[HSE] Al2GeSe (space group P-4m2): calculated minimum direct band gap = 1.24 eV, calculated band gap with SOC = 1.10 eV
[r²SCAN] MgAuGa (space group Pnma), (1 1 2) slab: surface energy γ = 0.90 J/m2
[r2SCAN+rVV10] ordered Hg0.5Cd0.5P2 (space group Pc): B0 = 66 GPa
[r²SCAN] Mg2Ti5N7 (space group C2/m): B0 = 256 GPa
[r²SCAN] CaCu4Au (space group P-6m2), (11-21) slab: surface energy γ = 1.22 J/m2
[r²SCAN] Y2Au6Cd (space group I4/mmm): rms group velocity of electrons at the Fermi energy = 8.20 10⁵ m/s, unscreened plasma frequency along a = 5.32 eV, unscreened plasma frequency along b = 5.32 eV, c-axis plasma frequency = 5.03 eV
[HSE06+D3] SbICl2 (space group Pnma): net magnetic moment μ = 0.00 μB per atom
[isotropic Eliashberg theory in r2SCAN] Y3InN2 (space group P63/mmc): isotropic Migdal–Eliashberg critical temperature = 1.3 K
[r²SCAN] ordered LiIn0.5Al0.5 (space group R-3m): photon-energy span of the hyperbolic band = 0.00 eV, CIELAB chroma = 4, color coordinate L* = 83, color coordinate a* = 1, CIELAB yellow-blue coordinate b* = -4, minimum ħω_p over polarizations = 2.60 eV
[r²SCAN] Fe3Co2NiSi2 (space group P-4m2): D_calc = 7.52 g cm⁻³, energy relative to the most stable decomposition products = 29 meV per atom, cohesive energy Ec = 5.03 eV per atom, electronic density of states at the Fermi level N(EF) = 0.47 per eV per atom
[r²SCAN] LiMgPdSn-type TiVCrAl: B0 = 121 GPa
[r2SCAN+rVV10] Ba2AuSb (space group Fm-3m): net magnetic moment μ = 0.00 μB per atom
[r2SCAN+U] Na5NiO4 (space group Pbca): modulus of rigidity (G) = 27 GPa, modulus of elasticity in tension = 70 GPa
[DD-r2SCANH] CoBO3 (space group R-3c): calculated bandgap energy = 3.20 eV
[r2SCAN+U] Nd2WO6 (space group C2/c): modulus of rigidity (G) = 53 GPa, modulus of elasticity in tension = 138 GPa
[r2SCAN+rVV10, for the best-conducting or the mean polarisation] LiSc3S4 (space group R-3m): energy of the lowest-lying plasmon mode for the most conducting or the mean polarization = 1.90 eV